monoclinic ordered Sc0.125Al0.875N [Cm, No. 8], argon interstitial (Ar(i)), chemically ordered alloy by r2SCAN (remark: the guest may have taken a host atom's site) -> Bader charge on Ar for defect charge state q = +3 -0.15 e, Bader charge on Ar for defect charge state q = +2 -0.16 e